DFT results

| compound | system | theory | remark | result |
|---|---|---|---|---|
| H-terminated Si(110) (one H per surface Si atom) | etch step (*Si)(*SiH)SiCl2 + HCl(g) → (*Si)SiCl3 + *SiH2 (HCl breaking the Si-Si chain bond; once the site has reacted with 1 HCl), 1.25 nm² surface cell | r²SCAN+rVV10 | - | Si-Cl distance at the transition state (a bond that the reaction forms) 2.71 Å; Si-H distance at the transition state (a bond that the reaction forms) 1.71 Å; chlorine–hydrogen separation in the transition state for the bond that breaks 1.77 angstrom; TS bond distance of the Si–Si bond cleaved in the reaction 2.73 angstrom; TS imaginary frequency (lower bound) 661 cm-1 |
| amorphous Si3N4 with surface densities of 4.3 NH2 and 4.3 NH per nm² | reaction N-H* + Hf(NMe2)4 → N-Hf(NMe2)3* + HNMe2 (Hf(NMe2)4 = tetrakis(dimethylamido)hafnium) at a full inhibitor layer of acetylacetone (enol) (bound by Hacac + NH2* → C5H7O2* + NH3; 3.4 per nm²), less one molecule per cell,, lateral cell area 1.16 nm², under 10 Pa of gas | transition-state theory on optB88-vdW//r²SCAN+rVV10 | not checked against measurements; its edge-sharing tetrahedra may be unusually reactive; one patch of a glass that a learned potential made; the slab has a lower form; with estimated vibrations | log10(r_net / s⁻¹) per site at 150 °C, competing reactions neglected -18.6; log10(r_net / s⁻¹) per site at 250 °C, competing reactions neglected -16.3; log10(r_net / s⁻¹) per site at 350 °C, competing reactions neglected -14.7 |
| a-HfO2/a-In2O3 interface with a nearby oxygen vacancy | 6.5 Å into the amorphous In2O3 from interface 2, total charge 0, reaction: the O vacancy + H2 → 2 H on its cations | HISS + transition-state theory with a kT/h prefactor | one path at one site in one model; not checked against measurements | order of magnitude, log10(k/s⁻¹), of the forward rate with zero-point vibrational energy correction at 125 °C 8.2; order of magnitude, log10(k/s⁻¹), of the forward rate with zero-point vibrational energy correction at 400 °C 10.4; decadic logarithm of the ZPVE-corrected rate constant of the reverse reaction in s⁻¹ at 125 °C -0.4; decadic logarithm of the ZPVE-corrected rate constant of the reverse reaction in s⁻¹ at 400 °C 5.3 |
| the reaction SiHCl2* → SiHCl* + Cl* on Rh(211) | - | optB88-vdW//rev-vdW-DF2 | the same calculation in rev-vdW-DF2 missed its lab check | forward activation barrier from the adsorbed reactant 0.01 eV |